Simulation summary

Within PBEsol, Al30HfNb3Ta2Zr4 (space group I4mm) is found to have a volume of 16.4 Å³/atom.
ordered In0.5Ga1.5O3 (space group P-1) was studied in r²SCAN, where its formation energy equals -2.02 eV/atom.